We ran r2SCAN on Sr(N₃)₂ (space group C2/m, #12) and found that its volume is 14.6 Å³/atom. We ran r2SCAN on Ca₃Ni₂Ge₃ (space group Cmcm, #63) and found that its root-mean-square Fermi velocity is 3.63 10⁵ m/s. When the (110) surface of cubic BAs (space group F-43m) is calculated with r2SCAN, the ionization energy is 5.28 eV. When Zr₃As₂ (space group Pnma, #62) is calculated with PBEsol, Reuss's bound at 300 K, the Reuss bulk modulus at 300 K by PBEsol is 132.9 GPa. When Ti₃Cr₃BP₂ (space group P6̄2m, #189) is calculated with r2SCAN, the density is 5.60 g/cm³, the energy above competing phases is 28 meV/atom, the cohesive energy is 4.99 eV/atom and the states at Fermi level is 0.64 per eV per atom. When Ta₄SiP (space group P4/mcc, #124) is calculated with PBEsol, the net moment is 0.00 μB/atom. In the lab, H4BN (orthorhombic) shows a density of 0.96 g/cm³ (298 K). We ran r2SCAN+rVV10 on H₄BN (space group Amm2, #38) and found that its density is 1.00 g/cm³, its energy above competing phases is 61 meV/atom and its cohesive energy is 3.82 eV/atom. We ran r2SCAN on Li7Sr2Pt (space group R3m) and found that its energy of formation is -0.14 eV/atom. Experiment gives Ta3Be2 (P4/mbm) a density of 13.27 g/cm³ (X-ray density). We ran PBE on Ta₃Be₂ (space group P4/mbm, #127) and found that its density is 13.11 g/cm³, its energy above competing phases is -4 meV/atom, its cohesive energy is 6.55 eV/atom and its states at Fermi level is 0.77 per eV per atom. When Li₄ScTeBr₅ (space group C2/m, #12) is calculated with r2SCAN, of the electrons alone, at long wavelengths, the refractive index is 2.045 and the birefringence is 0.369. When B2 CuBe is calculated with r2SCAN with the coupling to phonons, the Sommerfeld coefficient γ in r2SCAN is 1.45 mJ/(mol K²). We ran phonons alone in PBEsol, at 300 K on Pd₅PbSi (space group P4/mmm, #123) and found that its mean free path of electrons at 300 K is 27.3 nm. When Ba₂ZnSi₃ (space group P3m1, #156) is calculated with the learned potential PET-MAD, at its own relaxed structure and not DFT's, the volume in a learned potential, at its own relaxed structure is 26.12 Å³ per atom, the formation energy in a learned potential, at its own relaxed structures is -0.455 eV per atom and the energy above rivals in a learned potential, at its own relaxed structures is 61 meV per atom. We ran anisotropic Eliashberg theory in PBEsol on GeP₃ (space group R3̄m, #166) and found that its superconducting temperature by anisotropic Eliashberg theory is 0.4 K. We ran r2SCAN on Li2SrCaN2 (space group P4mm) and found that its density is 3.56 g/cm³, its energy above competing phases is 107 meV/atom and its cohesive energy is 3.35 eV/atom. We ran r2SCAN on BaGeF₆ (space group R3̄m, #166) (remark: without LO-TO splitting) and found that its top optical phonon is 622 cm-1.